Calculated properties

| compound | space group | system | theory | remark | result |
|---|---|---|---|---|---|
| In₃TlSc₄Se₈ | R3̄m | - | GW (G0W0 from r2SCAN) | - | computed energy band gap 0.69 eV |
| Ge₂Si₅C₅ | P3m1 | - | r2SCAN meta-GGA | - | mean density of states in a window of roughly ±0.4 eV centred on E_F 0.100 states/eV per atom |
| Co₂TiSc | - | (110)-oriented film, around 8 angstroms thick, outermost scandium swapped out for magnesium | DFT (PBEsol) | - | vacuum work function 4.26 eV |
| RbCuMnTe2 | Imm2 | neutral Te-on-Mn antisite, 30-atom cell, from the pure elements | SOGGA | doubtful: it includes the strain energy of another functional's geometry | ΔE_f 1.57 eV |
| KCsAs₂P | Fmmm | Ge-on-As substitution, site fraction 1/12 | r2SCAN+rVV10 | - | computed electronic gap between occupied and empty levels 0.067 eV |
| La2AuAl6Ge4 | R-3m | neutral Au vacancy, 52-atom cell | DFT (PBEsol) | - | mean density of states in a window of roughly ±0.4 eV centred on E_F 0.313 states/eV per atom |
| CrP | I4₁md | (100) surface plane, 10.5 Å thick layer | WC | - | magnetization M 0.36 Bohr magnetons per atom |
| GaBa | P6₃/mmc | - | r2SCAN-L | - | mean density of states in a window of roughly ±0.4 eV centred on E_F 0.923 states/eV per atom |